Computed values

| Compound | Symmetry | Functional | Result |
|---|---|---|---|
| Fr2Cd2O3 | #12 | r2SCAN | electron effective mass along [010] 0.22 m₀; effective mass mn* for electrons 16° away from the a axis 0.23 m₀; effective electron mass at 16° to the ab-plane normal 0.32 m₀ |
| FeTi4(PO4)6 | P-1 | r2SCAN+U | electron effective mass 28.00 m₀ |
| Y3In | #139 | r2SCAN | Y 4d PDOS at EF (states/eV/Y atom) 0.82; In 5s PDOS at EF (states/eV/In atom) 0.006; In 5p PDOS at EF (states/eV/In atom) 0.14 |
| ZnCrTi(PO4)3 | #161 | r2SCAN+U | spontaneous magnetization 0.16 T |